{"compound": "rhombohedral GeSb3Te6", "space_group": "R-3m", "method": "r²SCAN+rVV10", "atomic volume [Å³ per atom]": 31.4}
{"compound": "orthorhombic Nb6AuBi", "space_group": "Cmcm", "method": "r²SCAN", "atomic volume [Å³ per atom]": 20.1}